Relaxed structures from a DFT study of SiH2CH3 adsorbed on Si-terminated CoSi2(111) precovered with 3.4 acac per nm²

They can include metastable forms and reference structures, such as a clean host or a free molecule. Learned potentials proposed many of the starting structures, and made any amorphous part.

A slab (C25Co48H35O10Si96), relaxed in rev-vdW-DF2 with the first 72 atoms held:
214
Lattice="13.1029 0 0 -6.5515 11.3475 0 0 0 30" pbc="T T F"
Si 4.368 0 6
Si 10.919 0 6
Si 1.092 1.891 6
Si 7.643 1.891 6
Si -2.184 3.783 6
Si 4.368 3.783 6
Si 1.092 5.674 6
Si 7.643 5.674 6
Si -2.184 7.565 6
Si 4.368 7.565 6
Si -5.46 9.456 6
Si 1.092 9.456 6
Co 2.184 0 6.772
Co 8.735 0 6.772
Co -1.092 1.891 6.772
Co 5.46 1.891 6.772
Co 2.184 3.783 6.772
Co 8.735 3.783 6.772
Co -1.092 5.674 6.772
Co 5.459 5.674 6.772
Co -4.368 7.565 6.772
Co 2.184 7.565 6.772
Co -1.092 9.456 6.772
Co 5.459 9.456 6.772
Si 0 0 7.544
Si 6.551 0 7.544
Si 3.276 1.891 7.544
Si 9.827 1.891 7.544
Si 0 3.783 7.544
Si 6.551 3.783 7.544
Si -3.276 5.674 7.544
Si 3.276 5.674 7.544
Si 0 7.565 7.544
Si 6.551 7.565 7.544
Si -3.276 9.456 7.544
Si 3.276 9.456 7.544
Si 2.184 0 9.088
Si 8.735 0 9.088
Si -1.092 1.891 9.088
Si 5.46 1.891 9.088
Si 2.184 3.783 9.088
Si 8.735 3.783 9.088
Si -1.092 5.674 9.088
Si 5.459 5.674 9.088
Si -4.368 7.565 9.088
Si 2.184 7.565 9.088
Si -1.092 9.456 9.088
Si 5.459 9.456 9.088
Co 0 0 9.861
Co 6.551 0 9.861
Co 3.276 1.891 9.861
Co 9.827 1.891 9.861
Co 0 3.783 9.861
Co 6.551 3.783 9.861
Co -3.276 5.674 9.861
Co 3.276 5.674 9.861
Co 0 7.565 9.861
Co 6.551 7.565 9.861
Co -3.276 9.456 9.861
Co 3.276 9.456 9.861
Si 4.368 0 10.633
Si 10.919 0 10.633
Si 1.092 1.891 10.633
Si 7.643 1.891 10.633
Si -2.184 3.783 10.633
Si 4.368 3.783 10.633
Si 1.092 5.674 10.633
Si 7.643 5.674 10.633
Si -2.184 7.565 10.633
Si 4.368 7.565 10.633
Si -5.46 9.456 10.633
Si 1.092 9.456 10.633
Si 6.566 0.034 12.137
Si 9.833 1.895 12.136
Si 6.498 3.783 12.139
Si 3.252 5.643 12.147
Si 3.303 9.487 12.142
Si 6.548 11.306 12.144
Si 3.275 1.934 12.16
Si 0.042 3.816 12.158
Si -3.25 5.724 12.153
Si 0.02 7.529 12.164
Si 6.575 7.613 12.165
Si -3.287 9.438 12.157
Co 1.086 1.882 12.9
Co 7.64 5.706 12.877
Co 4.383 7.59 12.924
Co 4.381 0.038 12.975
Co 10.945 0.021 13.041
Co 7.641 1.945 13.014
Co -2.147 3.831 12.953
Co 1.128 9.488 12.975
Co 4.313 3.809 13.132
Co -2.163 7.58 13.078
Co -5.441 9.46 13.1
Co 1.144 5.634 13.173
Si 8.749 3.835 13.446
Si 2.18 0.032 13.533
Si 8.739 0.029 13.543
Si -1.071 1.921 13.505
Si 5.469 5.695 13.498
Si 2.212 7.576 13.521
Si -1.064 9.48 13.48
Si 5.446 1.913 13.587
Si -1.071 5.668 13.629
Si 5.447 9.429 13.647
Si 8.723 7.511 13.682
Si 2.113 3.648 13.807
Si 0.799 1.471 15.206
Si 10.533 3.225 15.194
Si 7.358 5.215 15.161
Si 4.094 7.021 15.226
Si 0.792 8.848 15.223
Si -2.507 10.708 15.188
Si 7.28 1.278 15.258
Si 4.016 10.741 15.27
Si 4.006 3.21 15.409
Si -2.525 6.946 15.385
Si 7.292 8.884 15.359
Co 8.321 3.208 15.542
Si 0.785 5.033 15.467
Co 11.608 1.319 15.636
Co 5.167 5.078 15.643
Co -1.397 8.816 15.582
Co 5.086 1.245 15.737
Co 1.891 6.934 15.656
Co 1.825 10.737 15.678
Co -4.717 10.793 15.703
Co -1.433 5.035 15.775
Co 8.417 7.031 15.943
Co 5.104 8.888 15.892
Co 1.873 3.214 16.32
Si 2.963 1.229 16.495
Si 9.412 1.338 16.523
Si 6.243 3.178 16.557
Si 9.4 4.983 16.564
Si -0.258 7.013 16.56
Si 6.205 6.962 16.614
Si 2.833 8.815 16.649
Si -3.545 8.938 16.599
Si -0.362 10.692 16.572
Si 6.235 10.902 16.559
Si -0.445 3.085 16.655
Si 3.08 5.169 16.702
H 4.143 10.482 17.682
H -1.565 5.368 17.994
O 8.759 1.689 18.165
O -2.841 9.156 18.218
O -0.184 2.939 18.305
O 6.105 3.014 18.277
O 9.2 4.931 18.327
O -0.15 7.322 18.328
O -0.225 10.621 18.312
O 6.306 11.229 18.349
C 1.273 3.199 18.355
O 3.377 5.438 18.361
O 2.497 8.921 18.473
H 1.709 1.077 18.697
C 4.192 10.447 18.764
C -1.897 5.918 18.892
H -5.17 10.223 19.014
C 1.913 2.055 19.151
H 3 2.21 19.218
H 11.084 2.164 19.195
C 1.407 4.393 19.23
C -3.219 5.692 19.181
C -0.994 6.926 19.245
C -3.097 9.945 19.238
C 5.397 10.925 19.243
C 8.931 2.337 19.273
C 2.392 5.299 19.297
C 3.215 9.629 19.306
C 6.575 3.258 19.474
C -0.761 10.873 19.473
H 8.202 6.828 19.764
C -4.464 9.907 19.797
C -2.103 10.713 19.834
C 10.282 2.384 19.91
C 7.85 2.955 19.932
H 5.289 4.89 19.903
H 0.667 4.41 20.041
H 2.269 7.277 19.988
H 7.728 0.174 20.113
H -4.743 8.878 20.073
H 1.502 2.046 20.185
C 9.039 6.293 20.249
H 4.658 3.336 20.426
H 10.478 3.371 20.354
C 5.584 3.933 20.369
C 2.506 6.292 20.399
C 0.187 11.336 20.539
C -0.885 7.586 20.576
H 0.043 8.168 20.621
H 10.322 1.645 20.729
H -1.725 8.286 20.726
H -4.564 10.569 20.664
C 5.801 11.068 20.676
H -0.015 0.529 20.771
H 3.537 6.324 20.787
C 2.963 9.471 20.776
H -2.375 11.163 20.792
H 8.07 3.298 20.945
H 8.585 5.494 20.856
H -3.504 6.968 20.905
H 6.374 0.915 21.009
H 1.974 9.043 20.959
H 6.264 10.135 21.036
H 1.82 6.059 21.225
H 3.714 8.798 21.222
H 3.031 10.44 21.287
H 0.265 10.581 21.339
H 4.942 11.28 21.32
H 5.975 4.104 21.38
H -0.906 6.844 21.387
